crystal; symmetry; system; theory; length of the defect's H-C bond [angstrom]
3C-SiC; F-43m; interstitial H, 3C polytype, charge +1, Cs symmetry; HSE06 at r²SCAN's lattice; 1.116